First-principles data

Q: What does GGA-PBE give for monoclinic Y₂C₂N₄O (space group C2/c)?
A: The shortest distance from C to its first shell of neighbours is 1.231 Å and the longest distance from C to its first shell of neighbours is 1.239 Å.

Q: What does GGA-PBE give for Ge3C2 (space group Cm)?
A: The shortest distance from C to its first shell of neighbours is 1.499 Å and the longest distance from C to its first shell of neighbours is 2.259 Å.

Q: What does LDA give for monoclinic Ti₄VCrC₄ (titanium vanadium chromium carbide) (space group C2/m)?
A: The shortest distance from C to its first shell of neighbours is 2.031 Å and the longest distance from C to its first shell of neighbours is 2.073 Å.

Q: What does GGA-PBE give for monoclinic HfZr₄C₂N₃ (space group Cm)?
A: The shortest distance from C to its first shell of neighbours is 2.281 Å and the longest distance from C to its first shell of neighbours is 2.324 Å.

Task: estimate the GGA-PBE result for hexagonal CdC₆ (cadmium carbide) (space group P6/mmm) (at a pressure of 1.5 GPa) (remark: doubtful: the k-mesh, or the interpolation on it, may be too coarse).
Answer: shortest distance from C to its first shell of neighbours 1.418 Å and longest distance from C to its first shell of neighbours 1.425 Å

Q: What does r²SCAN give for Ti5CN4 (space group C2/m)?
A: The shortest distance from C to its first shell of neighbours is 2.096 Å and the longest distance from C to its first shell of neighbours is 2.114 Å.

Task: estimate the r²SCAN result for monoclinic ordered Hf₀.₅Ti₀.₅MoC₂ (space group C2/m).
Answer: shortest distance from C to its first shell of neighbours 2.114 Å and longest distance from C to its first shell of neighbours 2.339 Å

Task: estimate the GGA-PBEsol result for Mn5C2 (space group C2/c).
Answer: shortest distance from C to its first shell of neighbours 1.946 Å and longest distance from C to its first shell of neighbours 2.175 Å

Q: What does GGA-PBE give for monoclinic Ti₄Mo₄C₅ (titanium molybdenum carbide) (space group Cm)?
A: The shortest distance from C to its first shell of neighbours is 2.076 Å and the longest distance from C to its first shell of neighbours is 2.172 Å.

Task: estimate the GGA-PBEsol result for monoclinic Hf₃Ta₃BC₅ (space group Cm).
Answer: shortest distance from C to its first shell of neighbours 2.226 Å and longest distance from C to its first shell of neighbours 2.310 Å

Q: What does rev-vdW-DF2 give for monoclinic PbSi₃C (space group C2/m)?
A: The shortest distance from C to its first shell of neighbours is 1.563 Å and the longest distance from C to its first shell of neighbours is 1.563 Å.

Q: What does GGA-PBE give for Si4CGe3 (space group Pm)?
A: The shortest distance from C to its first shell of neighbours is 1.933 Å and the longest distance from C to its first shell of neighbours is 2.221 Å.

Q: What does GGA-PBE give for Nb4CN3 (space group Pm)?
A: The shortest distance from C to its first shell of neighbours is 2.178 Å and the longest distance from C to its first shell of neighbours is 2.549 Å.

Task: estimate the r²SCAN result for TiTaC2 (space group C2/m).
Answer: shortest distance from C to its first shell of neighbours 2.167 Å and longest distance from C to its first shell of neighbours 2.239 Å

Task: estimate the GGA-PBEsol result for monoclinic Nb₃CN₂ (space group C2/m).
Answer: shortest distance from C to its first shell of neighbours 2.180 Å and longest distance from C to its first shell of neighbours 2.204 Å

Q: What does GGA-PBEsol give for monoclinic HfZrCN (space group Pm)?
A: The shortest distance from C to its first shell of neighbours is 2.268 Å and the longest distance from C to its first shell of neighbours is 2.308 Å.

Q: What does r²SCAN give for SiCO4 (space group P21)?
A: The shortest distance from C to its first shell of neighbours is 1.366 Å and the longest distance from C to its first shell of neighbours is 1.391 Å.